r²SCAN+rVV10 gives Th2Os2I (P63/mmc) a ΔE_f of -0.51 eV atom⁻¹.
r2SCAN meta-GGA predicts that AcRu2Ga2 (I4/mmm) has a ΔE_f of -0.46 eV atom⁻¹.
r2SCAN meta-GGA gives orthorhombic Bi1 Ir1 Se1 (Pca21) a ΔE_f of -0.31 eV atom⁻¹.
r2SCAN meta-GGA predicts that orthorhombic Ag1 Cs2 Cu1 O2 (Fmmm) has a ΔE_f of -0.97 eV atom⁻¹.